| compound | space group | system | functional | result |
|---|---|---|---|---|
| O₈SnZr₃ | Cmmm | neutral Va_Zr defect, μ_Zr at the Zr-rich limit | r²SCAN | ΔEf 16.3 eV |
| LuO₆TaTi | P2₁/c | (111) face | r²SCAN | E_surf 1.3 J/m² |
| NiO₄Te | P2₁/c | ion: O, by: vacancy, directions: 1 | a search for hops corrected in HSE06 (with a learned potential, which alone relaxed some or all structures) | activation energy for oxygen migration by the vacancy mechanism along the most favourable path, calculated with HSE06 1.82 eV |
| CuGa3As2Se2 | P-4m2 | - | HSE06 with spin-orbit coupling where it matters, at 300 K | m*_DOS,h (HSE06) 0.50 m_0 |
| Ag₂CuPTe₄ | I-4 | - | HSE | theoretical lowest direct bandgap 0.53 eV |
| GdO₄Ru | C2/c | - | r2SCAN+rVV10 | B0 170 GPa |
| zincblende AlP | - | (110) face | band alignment in G0W0 (on r2SCAN's bands) | IP (G0W0, most stable surface) 6.73 eV |
| BHf₉W₄ | P6₃/mmc | - | r²SCAN | G-modulus 77 GPa; tensile modulus 199 GPa |